When an O vacancy in the near-interface region of crystalline monoclinic HfO2(001) on amorphous SiO2 (within monoclinic HfO2, 0.8 Å away from interface no. 2) is calculated with HISS (remark: one site in one model; a lower state of another sort isn't counted; the same calculation in HSE06 missed its lab check), the Fermi level above the monoclinic HfO2 VBM at which charge states +2 and +1 have equal formation energy is 4.23 eV.